Computed values

Crystal & Case & Theory & Remark & Result \\
\hline
α-cristobalite SiO2(101) surface with 4.9 single silanol groups per nm² & adsorbed product of the step O-H* + BBr3 → O-BBr2* + HBr, coverage 0.61 per nm² & r²SCAN on r²SCAN+rVV10 geometries & the product may have lower forms & ΔVL on adsorption with respect to the adsorbate-free substrate 0.12 eV \\
formation of Ta(SiCl3)(CH3)3Cl from Ta(CH3)3Cl2 and SiCl2 via gas-phase insertion & - & PBE0-D3(BJ)//ωB97X-D3(BJ) & the same calculation in ωB97M-V missed its lab check on transition metals' reaction enthalpies & reaction enthalpy ΔH_r (298 K) -96.7 kJ mol⁻¹ \\
the aqueous cleavage of the Si-O bond of Si(OH)2F-OH by H3PO4 with H3O⁺ & 3 further explicit waters, etchant at 1 mol/L, its parts already together, associative path & B3LYP-D4/C-PCM & this method missed its lab check & ΔG at 25 °C from the lower to the upper of the two points defining the ωB97M-V barrier 38.1 kJ mol⁻¹ \\
(110) face of bare tungsten & ordered monolayer of the carboxylic acid C12H24O2 (R-COOH → RCOO* + ½ H2, R = undecyl) & r²SCAN+rVV10 on rev-vdW-DF2 geometries & not checked against measurements; a small difference, which magnifies errors; at one density or more, a carboxylate has bent over, and binds through its carbon too & ΔE per added molecule (3.54 → 4.04 molecules/nm², ΔE < 0 favorable) -2.1 eV \\
the second intermediate in the aqueous cleavage of the W-O bond of WO2(OH)-OWO2OH (a cluster model of WO3) by HF2⁻ & 4 further explicit waters, etchant at 1 mol/L, a path on which the metal first binds the new group; at this point: with the bond whole and a new group other than water on the metal & ωB97M-V/SMD//B3LYP-D4 & - & Wiberg bond order between the central W and the leaving O 0.79; central W atomic charge (IAO) 2.12 e; IAO charge on the leaving O -0.82 e \\
dissociation of adsorbed SiH3N(CH3)2 into adsorbed SiH2N(CH3)2 and adsorbed H on the Si-terminated (011) surface of IrSi (b < a < c setting) precovered with 7.6 Si per nm² & 1.57 nm² cell & RPBE//rev-vdW-DF2 & - & intrinsic activation energy of the surface step, from the adsorbed reactant 0.24 eV; saddle-point energy with respect to the gaseous reactant 0.30 eV \\
(0001) face of bare cobalt & ordered monolayer of the carboxylic acid C11H5F17O2 (R-COOH → RCOO* + ½ H2, R = 1H,1H,2H,2H-perfluorodecyl), 2.72 molecules per nm², 1 per cell & optB88-vdW on rev-vdW-DF2 geometries & this kind of calculation missed its lab check; such changes were mostly too negative; noisy by about 0.05 eV & change in work function after coating (Δφ) 0.32 eV \\
pristine (010) facet of β-phase Ga2O3 & surface Ga atom (bonded to 3 O, and to O of the adsorbate; level with the adsorbate-free surface's top heavy atom) beside the adsorbed product of the step H2O → OH* + H* (H2O dissociates at a bond to H), coverage 0.73 per nm² & r²SCAN ΔSCF on r²SCAN+rVV10 geometries & its lab check passed, but had no case like this; the surface is metastable, as it has a lower form; its calibration, in a metal, may not carry over; the product may have lower forms & E_B(Ga 2p3/2) (adsorbate-free surface E_vac = 0, calibrated to one experimental line) 1123.30 eV \\